First-principles data

[r²SCAN+rVV10] LiCa2NSe (P4/mmm), Ge substituting for N, 1 in 8: net spin moment of the cell = 1 μB, largest spin moment on one atom = 0.251 μB
[r²SCAN+rVV10] HfS3 (P21/m), Cr(S) (site 2 of 3), 1 out of 24 (remark: doubtful: the moment doesn't fit the electron count, so bands are partly filled on this k-mesh): net spin moment of the cell = 4.667 μB, largest spin moment on one atom = 3.588 μB
[TASK] SrPS3 (P21/c), Sb(S) (site 1 of 3), 1 out of 24: net spin moment of the cell = 1.007 μB, largest spin moment on one atom = 0.345 μB
[r²SCAN+rVV10] Zn5CdS6 (R3), H(i)⁰, periodic cell with 24 atoms: net spin moment of the cell = 1 μB, largest spin moment on one atom = 0.170 μB
[DD-r²SCANH] CdSrRb2As2 (P-4m2), V(Rb)⁰, periodic cell with 24 atoms: net spin moment of the cell = 1 μB, largest spin moment on one atom = 0.337 μB
[LDA] orthorhombic CaGe2O5, P(O) (site 4 of 4), 1 out of 20: net spin moment of the cell = 1 μB, largest spin moment on one atom = 0.789 μB
[LDA] Ba2SrNBi (P2/m), Ge substituting for Bi, 1 in 6 (remark: doubtful): net spin moment of the cell = 0.001 μB, largest spin moment on one atom = 0.000 μB
[PBEsol+D3(BJ)] BeNa2GeSe4 (I-4), Bi(Ge), 1 out of 4: net spin moment of the cell = 0.925 μB, largest spin moment on one atom = 0.110 μB
[r²SCAN+rVV10] Mo4SSe4Te3 (Cm), neutral Se vacancy (site 2 of 4), 24-atom cell (remark: doubtful): net spin moment of the cell = 0.125 μB, largest spin moment on one atom = 0.155 μB
[r²SCAN+D3(BJ)-ATM] HP-Bi2O3, Pd(Bi) (5-fold site), with 12.5% palladium: net spin moment of the cell = 1 μB, largest spin moment on one atom = 0.507 μB
[BLYP] GaCr3Mn2S8 (R-3m), Cr(Mn)⁰, periodic cell with 28 atoms: net spin moment of the cell = 0.999 μB, largest spin moment on one atom = 3.892 μB
[r²SCAN] Zn5Mg2S7 (R3m), V(Zn)⁰ (site 1 of 5), periodic cell with 42 atoms: net spin moment of the cell = 2 μB, largest spin moment on one atom = 0.367 μB